Within r²SCAN, the (115) surface of BaCu2As4 (Fddd) is found to have a surface energy of 0.5 J/m2. LaHg2 (P6/mmm) was studied in Meep, on r2SCAN+D4, where its wire-grid extinction ratio at 193 nm equals 3.9 dB and its wire-grid transmittance at 193 nm equals 18 %. Within the Boltzmann equation for a metal (on r2SCAN's electron-phonon coupling, with PBEsol's spin-orbit correction), Ta2AlC MAX phase is found to have a mean free path of electrons at 300 K in r2SCAN, with any correction for spin-orbit coupling of 9.3 nm, a phonon-limited resistivity at 300 K in r2SCAN, with any correction for spin-orbit coupling of 15.99 μΩ cm, a resistivity at 300 K of a square wire 8 nm wide in r2SCAN, with any correction for spin-orbit coupling of 19.3 μΩ cm, a Drude lifetime of the electrons at 300 K of 13.0 fs, a ratio of the highest to the lowest resistivity by direction in r2SCAN, with any correction for spin-orbit coupling of 6.85 and a phonon-limited resistivity at 300 K along the best direction in r2SCAN, with any correction for spin-orbit coupling of 11.44 μΩ cm. Within r²SCAN, magnesium sesquicarbide(010) surface (C2/m) is found to have a surface energy of 0.8 J/m2. rammelsbergite (NiAs2) (Pnnm) was studied in phonons alone in PBEsol, at 300 K, where its mean free path of electrons at 300 K equals 10.3 nm. Within r²SCAN, Mg2Co3O8 (C2/m) is found to have a volume of 10 Å³/atom. LiHgPO4 (P-421m) was studied in r2SCANh, where its net moment equals 0.0 μB/atom. Na2Se2 (P63/mmc) was studied in Boltzmann equation in r2SCAN, where its share of the lattice thermal conductivity that is tunnelling between modes at 300 K by the Boltzmann equation in r2SCAN equals 10.03 %, its ratio of the best direction's lattice thermal conductivity to the worst's at 300 K by the Boltzmann equation in r2SCAN equals 1.43, its lattice thermal conductivity in r2SCAN at 300 K in the worst direction equals 0.96 W/(m K), its mean width of the phonons, as a share of their frequency, at 300 K by the Boltzmann equation in r2SCAN equals 7.55 % and its mean lattice thermal conductivity at 300 K by the Boltzmann equation in r2SCAN equals 1.24 W/(m K). LuAl3C3 (Pbca) (temperature: 300) was studied in Boltzmann equation in r2SCAN, where its mean width of the phonons, as a share of their frequency, in r2SCAN at 300 K equals 4.9 % and its share of the lattice thermal conductivity that is tunnelling between modes at 300 K by the Boltzmann equation in r2SCAN equals 12.25 %. Within r²SCAN, La2NiN(111) surface (Cmcm) (treated as non-magnetic) is found to have a surface energy of 0.7 J/m2. perovskite ScVO3 (temperature: 300) was studied in HSE (remark: without scattering by spins), where its lattice thermal conductivity in its best direction at 300 K by the Boltzmann equation in HSE06 equals 5.11 W/(m K), its mean lattice thermal conductivity with one isotope of each element at 300 K by the Boltzmann equation in HSE06 equals 4.51 W/(m K), its lattice thermal conductivity along a at 300 K by the Boltzmann equation in HSE06 equals 5.11 W/(m K), its lattice thermal conductivity along b at 300 K by the Boltzmann equation in HSE06 equals 4.12 W/(m K) and its lattice thermal conductivity along c at 300 K by the Boltzmann equation in HSE06 equals 4.27 W/(m K). Within r2SCAN+rVV10, ScPt2In2 (P-3m1) is found to have a density of 11.16 g/cm³, an energy above competing phases of -6 meV/atom, a cohesive energy of 5.25 eV/atom and a states at Fermi level of 0.27 per eV per atom. antiperovskite Ca3SbN was studied in AMSET without the carriers' screening of phonons (r2SCAN's bands fitted to HSE06's, with spin-orbit coupling), where its share of polar phonons in the pure crystal's scattering of holes at 600 K equals 99 %, its ratio of the best axis's peak power factor with holes at 600 K by AMSET to the worst axis's at that doping equals 1.0, its peak power factor with holes at 600 K by AMSET along the best axis equals 5.5 μW/(cm K²), its conductivity with 10¹⁹ holes per cm³ at 600 K by AMSET equals 66 S/cm and its mobility with 10¹⁹ holes per cm³ at 600 K by AMSET equals 41 cm²/(V s). Within r²SCAN, fcc zirconium is found to have a phonon-limited resistivity at 300 K along the best direction in r2SCAN, with any correction for spin-orbit coupling of 34.18 μΩ cm. La3Bi2Te (Immm) was studied in GGA-PBEsol, where its phonon-limited resistivity at 300 K along the best direction, with spin-orbit coupling equals 28.06 μΩ cm, its ratio of the highest to the lowest resistivity by direction, with spin-orbit coupling equals 1.12, its phonon-limited resistivity at 77 K by Ziman's formula, with spin-orbit coupling equals 5.90 μΩ cm, its rise of the phonon-limited resistivity with temperature at 300 K, with spin-orbit coupling equals 0.346 % per K, its Drude lifetime of the electrons at 300 K, with spin-orbit coupling equals 17.0 fs and its plasma energy in PBEsol, with spin-orbit coupling equals 3.13 eV. Within r²SCAN, Zr4Os2In5 (P2/m) is found to have a shear modulus of 53 GPa and a Young's modulus of 136 GPa.